When Si–O scission by H2F3⁻(aq) at the Si(OH)2-O linkage of the ring cluster Si(OH)2O(SiH2O) representing strained SiO2 (with 3 extra explicit water molecules and 1 M etchant, via an associative route) is calculated with r2SCAN-D4/SMD//B3LYP-D4 (remark: this method missed its lab check), the Gibbs free energy of activation ΔG‡ at 25 °C for the greatest climb from the reactants or any previously reached minimum is 18.3 kJ/mol and the log10 of the Eyring rate constant per bond (s⁻¹) at 25 °C and 1 M etchant is 9.6.